Simulation summary

| Formula | Symmetry | Functional | Compression modulus [GPa] |
|---|---|---|---|
| Ca3RuN3 | #63 | DFT (r2SCAN) | 95 |
| TbTiGe | #129 | DFT (r2SCAN) | 91 |